Simulation summary

Within HSE06 with spin–orbit coupling, GaAs/ZnSe0.75Te0.25 on GaAs(110) is found to have a VBM of GaAs relative to ZnSe₀.₇₅Te₀.₂₅ of 0.480 eV, a theoretical E_g(GaAs) of 1.30 eV and a theoretical E_g(ZnSe₀.₇₅Te₀.₂₅) of 1.95 eV.